{"compound": "silver(I) dicyanamide", "space_group": "Pnma", "system": "Mo at the Ag position (Mo_Ag), 1 out of 8", "method": "SCAN+rVV10", "net spin moment of the cell [μB]": 4.999}
{"compound": "2H-carborundum", "space_group": "P6₃mc", "system": "vanadium at the Si position, 1 out of 18", "method": "WC", "net spin moment of the cell [μB]": 1, "largest spin moment on one atom [μB]": 0.717}
{"compound": "distrontium stannate", "space_group": "P4₂/ncm", "system": "K at the Sr position (K_Sr), 1 out of 8", "method": "GAM", "net spin moment of the cell [μB]": 1, "largest spin moment on one atom [μB]": 0.153}
{"compound": "Y₂LuAlO₆", "space_group": "R-3", "system": "Hf at the Y position (Hf_Y), 1 out of 8", "method": "r2SCAN", "net spin moment of the cell [μB]": 1, "largest spin moment on one atom [μB]": 0.153}
{"compound": "MnRh2S4", "space_group": "I41/amd", "system": "Pt substituting for Rh, 1 in 8", "method": "BEEF-vdW", "remark": "doubtful", "net spin moment of the cell [μB]": 0.242, "largest spin moment on one atom [μB]": 4.007}
{"compound": "Ca3MgO4", "space_group": "Pmmm", "system": "F substituting for O (site 2 of 3), 1 in 16", "method": "PBEsol", "remark": "doubtful: the moment doesn't fit the electron count, so bands are partly filled on this k-mesh", "net spin moment of the cell [μB]": 0.551, "largest spin moment on one atom [μB]": 0.030}
{"compound": "YGaSe₂", "space_group": "R-3m", "system": "neutral Se-on-Ga antisite defect (Se_Ga), 28-site supercell", "method": "r2SCAN", "net spin moment of the cell [μB]": 3.001}
{"compound": "lead(II) zirconate", "space_group": "P2₁/c", "system": "N at the O position (N_O) (next to 3 Zr), 1 out of 24", "method": "r2SCAN+rVV10", "net spin moment of the cell [μB]": 1, "largest spin moment on one atom [μB]": 0.666}
{"compound": "Ga5Al2As6Sb", "space_group": "R3m", "system": "neutral Ga vacancy (site 4 of 5), 42-atom cell", "method": "r2SCAN+D3(BJ)", "remark": "doubtful", "net spin moment of the cell [μB]": 0.991}
{"compound": "Mg₆TiO₈", "space_group": "Fm-3m", "system": "neutral interstitial H atom (Hᵢ), 30-site supercell", "method": "PBEsol", "net spin moment of the cell [μB]": 1, "largest spin moment on one atom [μB]": 0.403}
{"compound": "L12 uranium trialuminide", "system": "Si at the Al position (Si_Al), 1 out of 24", "method": "LDA", "remark": "not the ground state; doubtful", "net spin moment of the cell [μB]": 14.84}
{"compound": "NaTl₂BiI₆", "space_group": "R3", "system": "Pb at the Tl position (Pb_Tl) (site 1 of 2), with 25% lead", "method": "TASK", "net spin moment of the cell [μB]": 1, "largest spin moment on one atom [μB]": 0.306}
{"compound": "M'-yttrium orthotantalate", "space_group": "P2/c", "system": "Sn at the Y position (Sn_Y), 1 out of 4", "method": "HSE06", "remark": "doubtful: the k-mesh, or the interpolation on it, may be too coarse", "net spin moment of the cell [μB]": 0.250, "largest spin moment on one atom [μB]": 0.112}
{"compound": "CuGaTi2O6", "space_group": "R3", "system": "Pd substituting for Cu, 1 in 4", "method": "LAK", "net spin moment of the cell [μB]": 1, "largest spin moment on one atom [μB]": 0.869}
{"compound": "Na₂Ga₂GeS₆", "space_group": "Fdd2", "system": "neutral Ga vacancy defect (Vac_Ga), 44-site supercell", "method": "r2SCAN", "net spin moment of the cell [μB]": 1, "largest spin moment on one atom [μB]": 0.374}
{"compound": "CrGaF₄", "space_group": "C2/c", "system": "Zn at the Ga position (Zn_Ga), 1 out of 6", "method": "PBEsol", "net spin moment of the cell [μB]": 19, "largest spin moment on one atom [μB]": 2.696}